a bilayer of boron phosphide on MoSSe (Se-Mo-S from the bottom) in AbA Ba stacking, sites lettered from the bottom, anions in capitals, strained to a common lattice; HSE06 on r2SCAN+rVV10 geometries (remark: not checked against measurements); valence band maximum relative to the vacuum above (at K): -5.490 eV; share of the valence band maximum on layer 1 from the bottom: 1 %; share of the valence band maximum on layer 2 from the bottom: 99 %; conduction band minimum relative to the vacuum above (at K): -4.212 eV; share of the conduction band minimum on layer 1 from the bottom: 100 %; share of the conduction band minimum on layer 2 from the bottom: 0.00 %
one monolayer of SiGeTe$_{2}$ in the SnS structure type, oriented with Si,Te above and Ge,Te below, structural relaxation initialized in a polar state; DFT (PBEsol) (remark: not checked against measurements; another form is lower than the polar one); valence band maximum relative to the vacuum above: -3.912 eV; conduction band minimum relative to the vacuum above: -3.505 eV
a bilayer of BiTeBr (Te-Bi-Br from the bottom) in AbC AbC stacking, sites lettered from the bottom, anions in capitals; rev-vdW-DF2 (remark: not checked against measurements); valence band maximum relative to the vacuum above: -6.681 eV; conduction band minimum relative to the vacuum above: -5.716 eV
bilayer of PtSSe (Se-Pt-S from the bottom) on PtSSe (S-Pt-Se from the bottom) in AbC BcA stacking, atomic planes listed from the bottom, A/B/C for anions and a/b/c for cations; HSE06 on r2SCAN+rVV10 geometries (remark: not checked against measurements); valence band maximum relative to the vacuum above (at 0.25 of the way from Γ to K): -6.692 eV; share of the valence band maximum on layer 1 from the bottom: 50 %; share of the valence band maximum on layer 2 from the bottom: 50 %; conduction band minimum relative to the vacuum above (at 0.80 of the way from Γ to K): -4.879 eV; share of the conduction band minimum on layer 1 from the bottom: 50 %; share of the conduction band minimum on layer 2 from the bottom: 50 %
α-In$_{2}$Se$_{3}$-type monolayer of AlGaSSe$_{2}$ with Se-Al-S-Ga-Se stacking from the bottom, polar starting point (bottom metal in tetrahedra, top metal in octahedra), relaxed; PBEsol with spin-orbit coupling (remark: not checked against measurements; another form is lower than the polar one); valence band maximum relative to the vacuum above (at Γ): -6.074 eV; conduction band minimum relative to the vacuum above (at M): -4.917 eV
a 4-layer stack of GaSe in AbbA BccB CaaC BccB stacking, sites lettered from the bottom, anions in capitals; rev-vdW-DF2 with spin-orbit coupling (remark: not checked against measurements); valence band maximum relative to the vacuum above (at 0.11 of the way from Γ to K): -5.397 eV; share of the valence band maximum on layer 1 from the bottom: 14 %; share of the valence band maximum on layer 2 from the bottom: 34 %; share of the valence band maximum on layer 3 from the bottom: 36 %; share of the valence band maximum on layer 4 from the bottom: 16 %; conduction band minimum relative to the vacuum above (at Γ): -4.399 eV
bilayer of GaSe-type In2SeTe (Se-In-In-Te from the bottom) in AbbA BccB stacking, atomic planes listed from the bottom, A/B/C for anions and a/b/c for cations; HSE06 on r2SCAN+rVV10 geometries (remark: not checked against measurements); valence band maximum relative to the vacuum above (at 0.15 of the way from Γ to K): -5.544 eV; share of the valence band maximum on layer 1 from the bottom: 60 %; share of the valence band maximum on layer 2 from the bottom: 40 %; conduction band minimum relative to the vacuum above (at Γ): -4.025 eV; share of the conduction band minimum on layer 1 from the bottom: 34 %; share of the conduction band minimum on layer 2 from the bottom: 66 %
a bilayer of WSiGeN4 (N-Ge-N-W-N-Si-N from the bottom) on MoSi2N4 in AbBcBbA BcCaCcB stacking, sites lettered from the bottom, anions in capitals, strained to a common lattice; optB86b-vdW (remark: not checked against measurements); valence band maximum relative to the vacuum above: -4.766 eV; conduction band minimum relative to the vacuum above: -3.350 eV
AbC/BcA-stacked ZrSSe over ZrS$_{2}$ (S, Zr and Se planes from the bottom up), stacking listed bottom to top, anions in uppercase, layers strained to a common in-plane lattice constant; rev-vdW-DF2 (remark: not checked against measurements); valence band maximum relative to the vacuum above: -5.945 eV; conduction band minimum relative to the vacuum above: -5.583 eV
parallel-stacked bilayer MoSi$_{2}$N$_{4}$ (AbBcBbA BcCaCcB), layers pressed together at 2 GPa, registry given from bottom to top, anions as capital letters; rev-vdW-DF2 (remark: not checked against measurements); valence band maximum relative to the vacuum above: -5.318 eV; conduction band minimum relative to the vacuum above: -3.814 eV
a parallel bilayer of GaSe-type AlS on PtS2 in AbC BccB stacking, sites lettered from the bottom, anions in capitals, strained to a common lattice; rev-vdW-DF2 with spin-orbit coupling (remark: not checked against measurements); valence band maximum relative to the vacuum above (at 0.30 of the way from Γ to K): -6.085 eV; share of the valence band maximum on layer 1 from the bottom: 65 %; share of the valence band maximum on layer 2 from the bottom: 35 %; conduction band minimum relative to the vacuum above (at 0.46 of the way from Γ to M): -4.647 eV; share of the conduction band minimum on layer 1 from the bottom: 98 %; share of the conduction band minimum on layer 2 from the bottom: 2 %
parallel bilayer of H-WTe2 on HfS2 in AbC BcB stacking, stacking listed bottom to top, anions in uppercase, layers strained to a common in-plane lattice constant; optB86b-vdW (remark: not checked against measurements; rough, as the gap is nearly or fully closed); valence band maximum relative to the vacuum above: -4.913 eV; conduction band minimum relative to the vacuum above: -4.927 eV
stack of α-In2Se3 (fourfold side up), α-In2Se3 (fourfold side down) and α-In2Se3 (fourfold side down) (bottom to top) in AcBbA CaAbC BcCaB stacking, atomic planes listed from the bottom, A/B/C for anions and a/b/c for cations; rev-vdW-DF2 with spin-orbit coupling (remark: not checked against measurements; rough, as the gap is nearly or fully closed); valence band maximum relative to the vacuum above (at 0.30 of the way from Γ to M): -6.458 eV; share of the valence band maximum on layer 1 from the bottom: 0.00 %; share of the valence band maximum on layer 2 from the bottom: 0.00 %; share of the valence band maximum on layer 3 from the bottom: 100 %; conduction band minimum relative to the vacuum above (at 0.08 of the way from Γ to K): -6.471 eV; share of the conduction band minimum on layer 1 from the bottom: 4 %
bilayer of GaSe-type GaInS2 (S-In-Ga-S from the bottom) on SnSe2 in AbC BaaB stacking, stacking listed bottom to top, anions in uppercase, layers strained to a common in-plane lattice constant; optB86b-vdW (remark: not checked against measurements); valence band maximum relative to the vacuum above: -5.724 eV; conduction band minimum relative to the vacuum above: -5.120 eV
a bilayer of SnSSe (Se-Sn-S from the bottom) on PtSe2 in AbC BaC stacking, sites lettered from the bottom, anions in capitals, strained to a common lattice; rev-vdW-DF2 with spin-orbit coupling (remark: not checked against measurements); valence band maximum relative to the vacuum above (at 0.31 of the way from Γ to K): -5.988 eV; share of the valence band maximum on layer 1 from the bottom: 84 %; share of the valence band maximum on layer 2 from the bottom: 16 %; conduction band minimum relative to the vacuum above (at M): -5.604 eV; share of the conduction band minimum on layer 1 from the bottom: 8 %; share of the conduction band minimum on layer 2 from the bottom: 92 %
a parallel bilayer of CdI2-type ZnBr2 on ZrS2 in AbC AbC stacking, sites lettered from the bottom, anions in capitals, strained to a common lattice; r2SCAN+rVV10 (remark: not checked against measurements); valence band maximum relative to the vacuum above (at Γ): -6.765 eV; share of the valence band maximum on layer 1 from the bottom: 100 %; share of the valence band maximum on layer 2 from the bottom: 0.00 %; conduction band minimum relative to the vacuum above (at M): -5.182 eV; share of the conduction band minimum on layer 1 from the bottom: 99 %; share of the conduction band minimum on layer 2 from the bottom: 1 %